Calculated properties

When the first intermediate in the cleavage of the Nb–O bond of the Nb2O5 cluster model NbO(OH)2-ONbO(OH)2 by H3PO4 in aqueous solution (3 further explicit waters, etchant at 1 mol/L, a path on which the metal first binds the new group; at this point: with the bond whole and a new group other than water on the metal) is calculated with ωB97M-V/SMD//B3LYP-D4, the Nb-O Wiberg bond order (bond to the leaving group) is 0.82, the intrinsic atomic orbital charge on the central Nb is 1.82 e and the intrinsic atomic orbital charge on the leaving O is -0.80 e.